Calculated properties

C16H15F3N2S (P-1, No. 2) was studied in r²SCAN+rVV10 shifted to the HSE06 gap, where its refractive index at long wavelengths equals 1.77, its electronic permittivity equals 3.15, its refractive index at 589 nm equals 1.82, its birefringence at long wavelengths equals 0.321, its birefringence at 589 nm equals 0.373 and its Abbe number equals 20.
HoErGeBr2 (P3m1) was studied in r²SCAN+rVV10, where its volume equals 28.0 Å³ per atom.
Na6CaI8 (Fm-3m, No. 225) was studied in r²SCAN+rVV10, where its volume equals 34.7 Å³ per atom.
Within DFT (r2SCAN), Co2Rh5Ir3 (C2/m, No. 12) is found to have a net magnetic moment of 0.00 μB per atom.